Calculated properties

r²SCAN gives a (11-20)-cut slab of ordered YAs0.5Sb0.5 (about 8 Å thick, orientation given in the ordered crystal's axes, with lanthanum in place of the outermost yttrium) a density of states within about 0.2 eV of the Fermi level of 0.131 states/eV per atom.

v2-sregTM predicts that Y3Pd2Al (No. 123) has a density of states within about 0.2 eV of the Fermi level of 0.627 states/eV per atom.

r²SCAN predicts that a (001)-cut slab of TiIn (~10 Å slab cut parallel to {10-10} of the hexagonal parent structure, with Au occupying the outermost In sites) has a density of states within about 0.2 eV of the Fermi level of 0.887 states/eV per atom, a spin polarisation near the Fermi level of 28.20 % and a largest spin moment on one atom of 1.472 μB.

HISS predicts that Sc4ZrRu5 (No. 123) has a density of states within about 0.2 eV of the Fermi level of 0.420 states/eV per atom.

r²SCAN+SOC gives a (11-20)-oriented surface of ordered ScTe0.5Se0.5 (No. 187) (film thickness 9.7 Å) a density of states within about 0.2 eV of the Fermi level of 0.709 states/eV per atom.

r²SCAN gives a (0 1 0)-oriented surface of La2AgCu (No. 31) (film thickness 7.5 Å) a density of states within about 0.2 eV of the Fermi level of 0.903 states/eV per atom.

r²SCAN+SOC predicts that a (10-11)-oriented surface of PdPt2Sb2 (No. 166) (film thickness 10.3 Å) (remark: doubtful) has a density of states within about 0.2 eV of the Fermi level of 0.391 states/eV per atom.

r²SCAN+SOC predicts that a (0 1 0)-oriented surface of Hf3TaNb2C6 (No. 12) (film thickness 9.6 Å) has a density of states within about 0.2 eV of the Fermi level of 0.337 states/eV per atom.

DFT-LDA predicts that a (001)-cut slab of WNiSi (thickness: approx. 10 Å, indexing: ordered cell) has a density of states within about 0.2 eV of the Fermi level of 0.606 states/eV per atom.

GGA-PBEsol gives a (1 1 0)-oriented surface of B2 SmRh (film thickness 7.2 Å) a density of states within about 0.2 eV of the Fermi level of 5.111 states/eV per atom, a spin polarisation near the Fermi level of 83.59 % and a largest spin moment on one atom of 5.573 μB.

GGA-PBEsol predicts that the (100) surface of MoPd2 (Cmcm) (4.1 Å film) has a density of states within about 0.2 eV of the Fermi level of 1.514 states/eV per atom.

GGA-PBEsol gives a (0 0 1)-oriented surface of Ta6W5Ru (No. 71) (film thickness 13.6 Å) a density of states within about 0.2 eV of the Fermi level of 0.666 states/eV per atom.

TASK gives a (0 0 1)-oriented surface of SrMgGe3 (No. 63) (film thickness 6.1 Å) (remark: doubtful) a density of states within about 0.2 eV of the Fermi level of 0.250 states/eV per atom.

GGA-PBEsol predicts that the (100) surface of BaCrS2 (P4/nmm) (6.8 Å film) has a density of states within about 0.2 eV of the Fermi level of 0.297 states/eV per atom, a spin polarisation near the Fermi level of 99.23 % and a largest spin moment on one atom of 3.373 μB.

GGA-PBEsol predicts that a (0 0 1)-oriented surface of TiNiAl2 (No. 63) (film thickness 6.2 Å) has a density of states within about 0.2 eV of the Fermi level of 1.158 states/eV per atom.

DFT-LDA gives the (11-20) surface of Sc4GaC2Bi (P-6m2) (8.4 Å film) a density of states within about 0.2 eV of the Fermi level of 0.395 states/eV per atom.

mTASK predicts that a (1 1 0)-oriented surface of MgScHfFe (No. 99) (film thickness 4.3 Å) has a density of states within about 0.2 eV of the Fermi level of 0.839 states/eV per atom.

vdW-DF2 gives the (010) surface of Ca2PdCuAl4 (Amm2) (10.4 Å film) a density of states within about 0.2 eV of the Fermi level of 0.533 states/eV per atom.

GGA-PBEsol predicts that a (10-11)-oriented surface of Hf3N2 (No. 167) (film thickness 4.6 Å) has a density of states within about 0.2 eV of the Fermi level of 0.547 states/eV per atom.

r²SCAN gives the (101) surface of Mg2Pd (I4/mcm) (10.5 Å film) a density of states within about 0.2 eV of the Fermi level of 0.411 states/eV per atom.

r²SCAN predicts that a (1 1 0)-oriented surface of TiPd (No. 123) (film thickness 21.7 Å) has a density of states within about 0.2 eV of the Fermi level of 1.265 states/eV per atom.

GGA-PBEsol predicts that the (0001) surface of Sc4Ir2Rh (R-3m) (21.9 Å film) has a density of states within about 0.2 eV of the Fermi level of 0.530 states/eV per atom.

HSE predicts that the (11-20) surface of Ti3VCN3 (R3m) (5.9 Å film) has a density of states within about 0.2 eV of the Fermi level of 0.357 states/eV per atom.

HSE predicts that a (0 0 1)-oriented surface of FePt2 (No. 141) (film thickness 17.2 Å) (remark: doubtful: the cells may be in different spin or electronic states, so their differences needn't come from the stated change) has a density of states within about 0.2 eV of the Fermi level of 0.350 states/eV per atom, a spin polarisation near the Fermi level of -22.20 % and a largest spin moment on one atom of 3.786 μB.